r2SCAN+U run on Mn₂NaO₄Sc in Cmmm finished: site magnetic moment (max.) = 4.27 Bohr magnetons, saturation magnetic polarisation Js = 0.00 T, magnetic energy difference ΔE = E_other − EFM (lowest-energy other order) = -49.4 meV per magnetic atom
r2SCAN+U run on NiHPO₄·H₂O in Cmc2₁ finished: site magnetic moment (max.) = 1.72 Bohr magnetons, saturation magnetic polarisation Js = 0.00 T, magnetic energy difference ΔE = E_other − EFM (lowest-energy other order) = -4 meV per magnetic atom
r2SCAN run on CuMnNi₂ in P4/mmm finished: site magnetic moment (max.) = 3.64 Bohr magnetons, saturation magnetic polarisation Js = 1.22 T, magnitude of the spin polarisation of the Fermi-level density of states = 53 %, magnetic energy difference ΔE = E_other − EFM (lowest-energy other order) = 50.4 meV per magnetic atom
r2SCAN+U run on Ac₂NiO₆V in R3̄ finished: site magnetic moment (max.) = 1.68 Bohr magnetons, saturation magnetic polarisation Js = 0.28 T, magnetic energy difference ΔE = E_other − EFM (lowest-energy other order) = 9 meV per magnetic atom